Simulation summary

Q: What does PET-OMat-S (machine-learned potential) give for ordered Cd0.6Zn0.4Se0.4Te0.6 (R3m, rhombohedral) ((0001) in-plane biaxial strain of +0.75%)?
A: The energy relative to the unstrained cell is 0.811 meV/atom and the mean in-plane stress, positive in tension is 0.565 GPa.

Q: What does HSE12s give for 2H-gold?
A: The calculated band gap is 0.00 eV.
In the lab, Au (Fm-3m) shows a band gap of 0 eV (a metal, no gap).

Task: estimate the DFT-HSE06 result for Tl3H2Br (Immm, orthorhombic) (under an applied pressure of 1.5 GPa) (remark: without LO-TO splitting).
Answer: highest zone-center phonon frequency 684 cm⁻¹

Q: What does DFT-PBEsol give for Ta2TiAl9 (Fmmm, orthorhombic)?
A: The volume is 15.6 Å³ per atom.

Task: estimate the DFT-HSE06 result for MnAlF5 (Immm, orthorhombic).
Answer: lattice constant a 3.599 Å, lattice constant b 6.306 Å, lattice constant c 7.593 Å, density 3.409 g/cm³, mean distance to the nearest neighbour 1.829 Å and shortest distance from F to its first shell of neighbours 1.778 Å
In the lab, MnAlF5 (Ama2) shows a density of 3.52 g/cm³ (pycnometry).

Q: What does DFT-HSE06 give for VPd3 (Pm-3m, cubic) (+0.75% [111] uniaxial strain) (remark: not the ground state)?
A: The density of states within about 0.2 eV of the Fermi level is 0.703 states/eV per atom, the spin polarisation near the Fermi level is 34.63 % and the largest spin moment on one atom is 2.203 μB.

Task: estimate the DFT-HSE06 result for CaAg4P2 (Cmmm, orthorhombic) ((001) in-plane biaxial strain of -0.8%).
Answer: density of states within about 0.2 eV of the Fermi level 0.186 states/eV per atom, energy relative to the unstrained cell 1.011 meV/atom and mean in-plane stress, positive in tension -1.209 GPa

Task: estimate the DFT-PBEsol result for K2AuBrCl3 (Amm2).
Answer: volume 29.9 Å³ per atom

Q: What does PET-OMAD-S (machine-learned potential) give for InGa2BSb3P (Cm, monoclinic)?
A: The shear modulus (Hill average) is 25.82 GPa, the Young's modulus (Hill average) is 67.18 GPa, the Poisson's ratio (Hill average) is 0.301, the Vickers hardness (empirical estimate) is 3.899 GPa, the longitudinal speed of sound in a polycrystal is 4.044 km/s and the transverse speed of sound in a polycrystal is 2.158 km/s.

Q: What does r2SCAN+D3(BJ) give for ordered In0.25Al0.25Ga0.5As0.25Sb0.75 (Pm, monoclinic)?
A: The calculated band gap is 0.00 eV.

Q: What does RPA@PBEsol give for Pt3Pd (I4/mmm, tetragonal) (remark: doubtful: it includes the strain energy of another functional's geometry)?
A: The formation energy is -0.04 eV per atom.

Task: estimate the DFT-PBEsol result for Pd2In (R3m).
Answer: density of states within about 0.2 eV of the Fermi level 0.501 states/eV per atom, shear modulus (Hill average) 33.88 GPa, Young's modulus (Hill average) 93.96 GPa, elastic constant C11 149.3 GPa, elastic constant C12 115.4 GPa and elastic constant C13 123.3 GPa